the interfacial Si hop in Si(110)/SiO₂ (model D, path O-Si⁴⁺-O around site 28, θ(Si-O-Si) = 158°, 135°) was studied in HSE06 (VASP, on a learned potential's structure, mesh: 2), where its E_mig equals 0.77 eV.